At the DFT (r2SCAN) level, the (11-20) surface of HfMoN2 (P-6m2) (4.5 Å film) (remark: doubtful: it includes the strain energy of another functional's geometry) shows a surface energy per unit area of 1.7 J m⁻². At the DFT-PBEsol level, L12 Ni3Fe (Pm-3m) shows a density of states N(E) averaged over approximately EF ± 0.2 eV of 0.708 states/eV per atom, an average vF of 3.369 10⁵ m/s, a spin polarisation of the electronic states near the Fermi level of -58.48 % and a maximum local spin moment of 2.886 Bohr magnetons. Experiment gives Ni3Fe (Pm-3m) an ordered moment of 2.97 μB (Cu3Au type (L1_2), for Fe, 298 K, neutron diffraction and magnetization). According to DFT-PBEsol, the (11-20) surface of delta-WN (P-6m2) (5.7 Å film) has a work function φ of 4.5 eV. Measurements on WN (phase not stated) find a work function of 5 eV. At the RPBE level, TaV2NbO10 (Amm2) (remark: doubtful) shows a hole effective mass (harmonic mean over directions) of 1.830 mₑ.